Computed values

## amorphous In-Ga-Zn-O (In:Ga:Zn = 5:1:3), Zn atom (bonded to 4 O; 2.58 Å from the defect) at interstitial H (charge -1; as a hydroxyl; nearest metals Zn at 2.6 Å, In at 2.6 Å, Ga at 2.6 Å, Zn at 2.6 Å and Ga at 2.7 Å)
LAK on r²SCAN geometries results
remark: such values missed their lab check; a learned potential made the glass; it may ionize in a larger cell; metals trap two of the electrons, and in HSE06 such forms are almost never as stable as charge +1; includes a lasting rearrangement of the glass
⁶⁷Zn NQCC (C_Q): 15.0 MHz

## zinc-blende ZnSe, Se-on-Zn antisite defect (SeZn), overall spin moment 0 μB when the defect charge is +2, 1 μB when it is +1
HISS + one-dimensional multiphonon theory with HSE06 coupling results
remark: a lower electronic state was found; the carrier changes its orbital on the way; from an extrapolated curve; other routes probably dominate; such values missed their lab check badly, and real capture can be far faster
σ_n(T = 300 K) for direct multiphonon capture of an electron at a defect of charge +2: 2.3e-21 cm²

## hydroxylated MgO(111), with 13.1 bridging OH per nm², after replacing 9.8 OH per nm² by Cl, removal of one surface atom as MgCl2(g), 0.92 nm² cell
HSE06//r²SCAN+rVV10 results
remark: not checked against measurements; a rebuilt layer, which a real surface needn't reach; an upper bound
ΔE_removal at the most favorable site found, with any ligands drawn from the surface: 2.71 eV

## phosphorus solute at the Σ5 (310)[001] coincidence-site-lattice symmetric tilt boundary in bcc tungsten, areal solute density 1/0.79 nm⁻²
RPBE results
remark: the same calculation in r2SCAN missed its lab check
min E_seg vs. substitutional solute in bulk W (E_seg < 0: segregation favored): -2.57 eV

## aqueous OH⁻ etching of the Si-O bond of Si(OH)₃-OH, 4 additional explicit water molecules, 1 M etchant, associative mechanism
PBE0-D3(BJ)/SMD//B3LYP-D4 results
remark: this method missed its lab check; the change with temperature is unreliable
log₁₀(k_TST/s⁻¹) per bond (80 °C, [etchant] = 1 M): 4.8

## P-substituted γ-InSe (R3m, 3.12% P on the Se site, 5.3×10²⁰ cm⁻³), layered bulk, q = 0 dopants in a periodic supercell, site adjacent to 3 In on the −z side of its layer, cell fixed at the host r2SCAN+rVV10 lattice, dopant site 3m, spin-orbit coupling not included
r²SCAN on r²SCAN+rVV10 geometries results
remark: not checked against measurements; another form is close in energy, and other methods may prefer it
hole–dopant scattering potential (rms matrix element × cell volume) for states 0.52 Å⁻¹ apart and 0.36 eV from the band edge: 200 eV Å³

## monoclinic zirconia [P2₁/c, #14], Cl-Ta pair (ClO–TaZr), charge -1, spin 1/2, on the O site with 3 Zr at a mean 2.09 Å, about C1 symmetry, nucleus: O with 3 Zr at 2.04 to 2.15 Å, 3.44 Å from the atom with the most spin
PBEsol on HSE06 geometries results
remark: this charge is never the stable one
isotropic ¹⁷O HFCC: -2.73 MHz
anisotropic ¹⁷O hyperfine coupling constant b (A∥ = a + 2b): -1.64 MHz
spin density integrated over the atom's Voronoi cell: 0.022 electrons

## B solute at the Σ19(331)[11̄0] STGB in fcc Cu, solute in interstitial positions, 3.59 per nm² of boundary area
r²SCAN + Landauer transport results
remark: this method missed its lab check on pure metals' clean boundaries; may not be converged
Δγ_GB (specific resistance change from the clean GB): 0.042 fΩ m²
specific resistance: 0.296 fΩ m²
average reflection probability R: 25.5 %
Landauer G/A: 0.8615 ×10¹⁵ S/m²

## aqueous Si–C hydrolysis by H2O in SiC or SiCO modeled as a Si(OH)₃-CH₂SiH₃ cluster, 6 further explicit waters, in pure water, a second alternative to the lowest path found, direct path with no adduct
PBE0-D3(BJ)/SMD//B3LYP-D4 results
remark: this method missed its lab check
Gibbs energy of activation at 25 °C taken as the largest increase from the reactants or any preceding minimum: 180.7 kJ/mol

## gas-phase dissociation AlMe2(OSiMe3) → AlMe(OSiMe3) + CH3
CCSD(T)//ωB97X-D3(BJ) results
remark: not checked against measurements
bond dissociation energy (BDE) at 0 K: 3.54 eV

## third transition state in the aqueous cleavage of the Si-Si bond of SiH(OH)2-SiH3 (a cluster model of silicon) by water (helped by NH3), 3 further explicit waters, etchant at 1 mol/L, associative path; at this point: Si-Si breaks
ωB97M-V/SMD//B3LYP-D4 results
Wiberg bond order (WBO) of the silicon–silicon bond to the leaving group: 0.38
IAO partial charge of the central Si: 1.53 e
IAO atomic charge on the departing Si atom: -0.19 e

## tetragonal HfSiO₄ (hafnium silicate) [I4₁/amd, #141], B-H pair (B_{Si}–Hᵢ), charge +1, spin 1/2, about C1 symmetry, nucleus: O with 1 B at 1.41 Å and 2 Hf at 2.17 to 2.28 Å, 2.44 Å from the atom with the most spin
HSE results
¹⁷O principal hyperfine coupling constant (smallest in magnitude): 4.72 MHz
¹⁷O A-tensor eigenvalue of intermediate magnitude: 4.89 MHz
¹⁷O HFC principal value A_ii (greatest in magnitude): -32.5 MHz
core spin-polarisation contribution to A_iso(¹⁷O): 10.2 MHz

## amorphous In-Ga-Zn oxide (In:Ga:Zn = 3:2:1), O atom (neighbours Ga at 1.85 Å (which has 4 O), Ga at 2.00 Å (4 O), In at 2.21 Å (6 O), In at 2.32 Å (5 O); 3.21 Å from the defect) at interstitial H (charge -1; as H on metal; nearest metals In at 1.8 Å, In at 1.9 Å, Ga at 2.9 Å, Ga at 3.0 Å and Ga at 3.1 Å)
r²SCAN results
remark: not checked against measurements; a learned potential made the glass; usually not the lowest form at this charge; includes a lasting rearrangement of the glass; without the cell's charged background, about 0.2 eV higher per unit of positive charge; with the core hole its sign may differ
initial-state ΔBE(O 1s) vs. the O mean in the defect-free film: 0.45 eV
initial-state O 1s core-level binding energy shift relative to the same atom in the defect-free structure: 0.47 eV

## Al,P co-doped antipolar orthorhombic Pbca HfO₂ with 3.12% Al and 3.12% P on the cation sites, zero stress, one Hf₃₀AlPO₆₄ special quasirandom structure (SQS)
r²SCAN+rVV10 results
remark: not checked against measurements; a more distorted form of the stress-free polar phase is lower
ΔE relative to the polar Pca2_1 phase: -4.3 meV per formula unit

## Br at the coincidence interface of Cu(111) with Ru(0001), one solute atom per 0.72 nm², matched at 13:12 surface cells, rotated by 16.1°, Ru strained by -2.7% and -2.7%
r²SCAN results
remark: not checked against measurements; an idealized interface, with no sites tried inside the Ru; the conductor would break within itself first
surface segregation energy of the solute at the Ru fracture surface relative to a substitutional site in bulk Cu (negative = favorable): -4.49 eV

## hydroxylated m-HfO₂(1̄11) with 2.3 terminal and 2.3 bridging OH groups per nm², band of the Hf-O stretch of O bonded to Hf and Mo (mixed with the skeletal bend at Mo bonded to five O; the lower in wavenumber of 2 such; 3 modes per cell) at the reacting site after the step O-MoO2Cl* + H2O → O-MoO2(OH)* + HCl (earlier: MoO2Cl2 binds at O-H and loses Cl as HCl), simulation cell of 1.3 nm²
rev-vdW-DF2 results
remark: such values missed their lab check in r2SCAN+rVV10; the product may have lower forms; less sure, as it couples to atoms that were held
intensity-weighted band centre (harmonic): 359 1/cm